We ran r2SCAN+rVV10 on polar orthorhombic (Pca21) Hf0.5Zr0.5O2 with Gd on 6.25% of the cation sites, Sc on 6.25% of the cation sites and compensating vacancies on 3.12% of the O sites (stress-free, one quasi-random Hf14Zr14Gd2Sc2O62 cell, uniform polarization reversal with oxygen crossing the cation planes, through Pbcm) (remark: the polar phase is strongly distorted; 4f levels left out) and found that its volume per cation site (at the transition state) is 33.75 Å³ and its theoretical band gap (at the transition state) is 4.02 eV.